Simulation summary

## Tl2GeBr4 (C2/m)
r2SCAN+rVV10 results
conduction-band effective mass: 0.30 m_0

## LiCoC4O4 (P-43m)
DFT (r2SCAN) results
conduction-band effective mass: 4.60 m_0

## NaLi2MnH6 (R3)
DFT (r2SCAN) results
conduction-band effective mass: 2.10 m_0

## Ag2Cr3TaS8 (P1)
DFT (r2SCAN) results
conduction-band effective mass: 4.50 m_0

## Rb3KMg2Sn2 (Pm)
DFT (r2SCAN) results
conduction-band effective mass: 0.36 m_0

## Cs2MgMnCl6 (Fm-3m)
r2SCAN+U+rVV10 results
conduction-band effective mass: 0.41 m_0

## Ag2BiO3 (Pnn2)
DFT (r2SCAN) results
conduction-band effective mass: 3.00 m_0

## Na4SnSe4 (P-421c)
r2SCAN+rVV10 results
conduction-band effective mass: 0.31 m_0

## C6H10F6N2Si (P2/c)
r2SCAN+rVV10 results
conduction-band effective mass: 3.00 m_0

## rock-salt CrN (Fm-3m)
DFT (r2SCAN) results
conduction-band effective mass: 0.22 m_0

## Ba2FeOsO6 (R-3m)
r2SCAN+U results
conduction-band effective mass: 3.20 m_0

## Sr6YMn(BO3)6 (P-1)
r2SCAN+U results
conduction-band effective mass: 40.00 m_0